Computed values

- tetragonal SrCa4O5 in I4/m, No. 87, temperature: 300, carriers: electrons, doping: 19: r2SCAN AMSET electron mobility along the second-best axis at 300 K 48 cm²/Vs, relative contribution of polar optical phonons to electron scattering in the pure crystal at 300 K 98 %, inverse electron lifetime due to polar phonons in the impurity-free crystal at 300 K 60.8 per ps, AMSET carrier mobility at an n-type doping level of 10¹⁹ cm⁻³ and T = 300 K 67 cm²/Vs, AMSET n-type conductivity at 300 K for n = 10¹⁹ cm⁻³ 107 S/cm, peak n-type thermoelectric power factor S²σ at 300 K along the most favorable axis, from AMSET 19.9 μW/(cm K²)
- cubic Be4Te3Se in P-43m, No. 215, temperature: 300, carriers: electrons, doping: 19: r2SCAN AMSET electron mobility along the second-best axis at 300 K 384 cm²/Vs, relative contribution of polar optical phonons to electron scattering in the pure crystal at 300 K 80 %, inverse electron lifetime due to polar phonons in the impurity-free crystal at 300 K 8.4 per ps, AMSET carrier mobility at an n-type doping level of 10¹⁹ cm⁻³ and T = 300 K 98 cm²/Vs, AMSET n-type conductivity at 300 K for n = 10¹⁹ cm⁻³ 158 S/cm, peak n-type thermoelectric power factor S²σ at 300 K along the most favorable axis, from AMSET 13.5 μW/(cm K²)